First-principles data

the bond-breaking step that turns adsorbed CH3C(CH2)CH2 into adsorbed CH3C(CH)CH2 plus hydrogen adatom on Al/Ir-terminated IrAl(110) was studied in r2SCAN+rVV10//rev-vdW-DF2 (remark: not checked against measurements), where its reaction energy (each species adsorbed separately) equals 0.06 eV.
Within RPBE//rev-vdW-DF2, RuH(PF2)2(PF3)* dissociation to Ru(PF2)2(PF3)* + H* at the (0001) surface of ruthenium (remark: this method puts whole depositions too far uphill; a ligand is bound by another atom than usual) is found to have a reaction energy (each species adsorbed separately) of 0.09 eV.
Within RPBE//rev-vdW-DF2, the reaction Ti(N(CH3)2)(NH)* → Ti(NH)* + N(CH3)2* on N/Ti-terminated TiN(100) (remark: this method puts whole depositions too far uphill) is found to have a reaction energy (each species adsorbed separately) of 1.40 eV.
Within r2SCAN+rVV10//rev-vdW-DF2, breakdown of CCHCHCC already adsorbed on molybdenum (111) into CHCC* and CHC* (remark: not checked against measurements) is found to have a reaction energy (each species adsorbed separately) of -0.54 eV.
Within rev-vdW-DF2, the reaction (MeCp)* → cyclo[C(CH2)CHCHCHCH]* + H* on Sc/Si-terminated ScSi(010) (axes c < a < b) (remark: not checked against measurements) is found to have a reaction energy (each species adsorbed separately) of 0.07 eV.
Within RPBE//rev-vdW-DF2, BCl3* dissociation to BCl2* + Cl* at the (111) surface of nickel (remark: not checked against measurements) is found to have a reaction energy (each species adsorbed separately) of -0.69 eV.
Within r2SCAN+rVV10//rev-vdW-DF2, breakdown of CH3CO already adsorbed on iridium (111) into CH3* and CO* (remark: not checked against measurements) is found to have a reaction energy (each species adsorbed separately) of -0.54 eV.
Within rev-vdW-DF2, the reaction SiBr2I2* → SiBrI2* + Br* on Si-terminated tetragonal WSi2(112) (remark: not checked against measurements; an adsorbate has partly split; a pose with a barely broken bond is lower) is found to have a reaction energy (each species adsorbed separately) of -1.18 eV.
Within r2SCAN+rVV10//rev-vdW-DF2, the reaction Al(C2H5)F2* → AlF2* + C2H5* on Al-terminated Al3Ti(110) (remark: this method puts whole depositions too far uphill) is found to have a reaction energy (each species adsorbed separately) of 0.62 eV.
the reaction NH3* + F* → NH2* + HF* on W(110) was studied in rev-vdW-DF2 (remark: not checked against measurements), where its reaction energy (each species adsorbed separately) equals 0.74 eV.
The reaction NH2* + aniline → NHPh* + NH3 on AlN(0001) with three NH2 and one NH3 per four surface Al atoms (cell footprint 1.00 nm²) was studied in HSE06-D3(BJ)//r2SCAN+rVV10 (remark: not checked against measurements; other bonds change too; the polar slab has an unscreened field), where its reaction energy (from the separated reactants to the separated products) equals 0.28 eV and its desorption energy of the gaseous product equals 0.32 eV.
the decomposition step of surface-bound cyclic C(CH2)CHCHCHCH to cyclic C(CH2)CCHCHCH plus adsorbed H on Al/Sc-terminated Al3Sc(111) was studied in rev-vdW-DF2 (remark: not checked against measurements), where its reaction energy (each species adsorbed separately) equals 0.09 eV.
Within r2SCAN+rVV10, the reaction C (second layer) + Si (top layer) → C (top layer) + Si (second layer) (direct exchange between the top two layers; the two bonded atoms swap places directly, with no adatom or vacancy to help) on Si(001)-(2×1):H at an in-plane strain of −3.0% (cell cross-section 2.22 nm² parallel to the surface) (remark: not checked against measurements) is found to have a reaction energy of -0.19 eV.
Within ωB97M-V//r2SCAN+rVV10, the reaction [C2H3O2]* + AlMe3 → Me* + [C2H3O2]AlMe2* (AlMe3 = trimethylaluminium) at a full inhibitor layer of acetic acid (bound by AcOH + OH* → C2H3O2* + H2O; 5.4 per nm²) on a-Al2O3 (7.2 OH/nm²) (cell footprint 1.11 nm²) (remark: not checked against measurements; one patch of a glass that a learned potential made; the reference layer relaxed to a lower form; the slab has a lower form) is found to have a reaction energy (from the separated reactants to the adsorbed products) of 0.19 eV.
The reaction O-H* + HfCp(OMe)3 → O-Hf(C5H5)(OMe)2* + MeOH (HfCp(OMe)3 = (cyclopentadienyl)trimethoxohafnium) on a-WO3 with 4.1 OH/nm² (W native oxide model) (cell footprint 1.46 nm²) was studied in optB88-vdW//r2SCAN+rVV10 (remark: not checked against measurements; one patch of a glass that a learned potential made), where its reaction energy (from the separated reactants to the adsorbed products) equals -1.91 eV, its reaction energy (from the separated reactants to the separated products) equals -1.86 eV and its desorption energy of the gaseous product equals 0.04 eV.
Within ωB97M-V//r2SCAN+rVV10, the reaction O-[C5H13O2Si]* + HfCl4 → O-HfCl3* + [C5H13O2Si]Cl at a full inhibitor layer of trimethoxy(propyl)silane (bound by Si(nPr)(OMe)3 + H* → SiC5H13O2* + CH4O; 2.8 per nm²), less one molecule per cell, on a-SiO2 (4.1 OH/nm²) (cell footprint 1.45 nm²) (remark: not checked against measurements; one patch of a glass that a learned potential made; the separated products may be too high; the slab has a lower form) is found to have a reaction energy (from the separated reactants to the separated products) of -0.07 eV.
the reaction Ti(N(CH3)2)2Cl2* + H* → Ti(N(CH3)2)Cl2* + HN(CH3)2* on Al-terminated γ-TiAl(110) was studied in rev-vdW-DF2 (remark: this method puts whole depositions too far uphill), where its reaction energy (each species adsorbed separately) equals 0.42 eV.
The reaction [C2H3O2]* + Mo(cht)(CO)3 → [C2H3O2]Mo(cht)(CO)2* + CO (Mo(cht)(CO)3 = tricarbonyl(cycloheptatriene)molybdenum) at a full inhibitor layer of acetic acid (bound by AcOH + NH2* → C2H3O2* + NH3; 4.3 per nm²) on NH2/NH-terminated amorphous Si3N4 (4.3 NH2/nm², 4.3 NH/nm²) (cell footprint 1.16 nm²) was studied in rev-vdW-DF2//r2SCAN+rVV10 (remark: not checked against measurements; its edge-sharing tetrahedra may be unusually reactive; one patch of a glass that a learned potential made; the slab has a lower form), where its reaction energy (from the separated reactants to the adsorbed products) equals 0.69 eV and its reaction energy (from the separated reactants to the separated products) equals 0.86 eV.
Within RPBE//rev-vdW-DF2, the reaction Al(N(CH3)2)2(EtCp)* → Al(N(CH3)2)(EtCp)* + N(CH3)2* on Al/Ni-terminated NiAl(110) (remark: this method puts whole depositions too far uphill) is found to have a reaction energy (each species adsorbed separately) of -0.07 eV.
Within rev-vdW-DF2, SiHCl3* dissociation into SiHCl2* and Cl* on the Si-terminated C49-TiSi2(021) surface (a < c < b) (remark: not checked against measurements) is found to have a reaction energy (each species adsorbed separately) of -1.27 eV.
Within rev-vdW-DF2, the decomposition of adsorbed SiO to O and Si adatoms over silicon-terminated IrSi(011) (lattice constants ordered b < a < c) (remark: not checked against measurements) is found to have a reaction energy (each species adsorbed separately) of 1.36 eV.
Within optB88-vdW//r2SCAN+rVV10, the reaction O-H* + Hf(OtBu)4 → O-Hf(OtBu)3* + tBuOH (Hf(OtBu)4 = tetrakis(tert-butoxo)hafnium) at a full inhibitor layer of butylphosphonic acid (bound by BuPO3H2 + OH* → PC4H10O3* + H2O; 3.3 per nm²), less one molecule per cell, on amorphous HfO2 with 6.7 OH per nm² (1.19 nm² cell) (remark: not checked against measurements; a surface atom is drawn up, over an unknown barrier; one patch of a glass that a learned potential made; the separated products may be too high) is found to have a reaction energy (from the separated reactants to the separated products) of -0.08 eV.
The reaction Ru(EtCp)2 → Ru(EtCp)* + EtCp* (Ru(EtCp)2 = bis(ethylcyclopentadienyl)ruthenium) on a-InGaZnO4 (6.9 OH/nm²) (cell footprint 1.16 nm²) was studied in optB88-vdW//r2SCAN+rVV10 (remark: not checked against measurements; one patch of a glass that a learned potential made; the slab has a lower form), where its reaction energy (from the separated reactants to the adsorbed products) equals 0.39 eV.
Within r2SCAN+rVV10, the etch step (*Si)2(*SiH)SiH + H(g) → (*Si)2SiH2 + *SiH (H• breaking the Si-Si dimer bond; doped with As; As in place of a subsurface Si, two bonds from the site) on mono-H-terminated Si(100)-(2×1) (one H bonded to each dimer atom) (simulation cell with a 1.18 nm² cross-section parallel to the surface) (remark: not checked against measurements) is found to have a reaction energy (from the separated reactants to the product) of -1.84 eV and a reaction energy (from the separated reactants to the product, at the best site found) of -1.91 eV.